Calculations on PtIr$_3$Rh$_{12}$ [P4/mmm] with r²SCAN yield an absorption cross section per unit volume of a small sphere in water from 400 to 700 nm of 6.5 μm²/μm³ and an absorption cross section per unit volume of a small sphere in water from 700 to 1350 nm of 1.5 μm²/μm³.